compound  system  functional  remark  electric quadrupole coupling constant C_Q of the O-17 nucleus [MHz]  electric-field-gradient (EFG) asymmetry η
amorphous InGaZnO4  O atom (neighbours Ga at 1.95 Å (which has 5 O), Zn at 2.06 Å (4 O), In at 2.12 Å (5 O), In at 2.29 Å (5 O); 1.58 Å from the defect) at an O vacancy (charge +2; the missing O was bonded to 1 In, 1 Ga and 2 Zn; nearest metals Ga at 2.0 Å, Zn at 2.1 Å, Zn at 2.2 Å, In at 2.4 Å and Ga at 3.5 Å)  LAK on r²SCAN geometries  such values missed their lab check; a learned potential made the glass  -2.84  0.56